Computed values

InGaZnO4 in the amorphous phase, O atom (of a hydroxyl; neighbours Ga at 1.88 Å (which has 4 O), Zn at 2.28 Å (5 O), In at 2.31 Å (3 O); H at 1.021 Å; 1.02 Å from the defect) at interstitial H (charge -1; as a hydroxyl; nearest metals Ga at 2.3 Å, Ga at 2.5 Å, Zn at 2.8 Å, In at 2.9 Å and In at 3.0 Å) by LAK on r2SCAN geometries (remark: such values missed their lab check; a learned potential made the glass; it may ionize in a larger cell; metals trap two of the electrons, and in HSE06 such forms are almost never as stable as charge +1; includes a lasting rearrangement of the glass) → ¹⁷O quadrupolar coupling constant C_Q -4.08 MHz, η (EFG) 0.52